Crystal & Space group & Case & Functional & Remark & Defect formation energy [eV] \\
\hline
Y$_6$ZnSe$_5$ & #12 & neutral zinc on the selenium site (ZnSe) (site 3 of 3), 36-atom cell, μ$_i$ = μ$_i$(pure element) & hybrid DFT (HSE06) & doubtful: it includes the strain energy of another functional's geometry & 3.6 \\
CoPdSi$_4$ & #166 & neutral silicon on the cobalt site (SiCo), 24-atom cell, μ$_i$ = μ$_i$(pure element) & rSCAN & doubtful: it includes the strain energy of another functional's geometry & 3.7 \\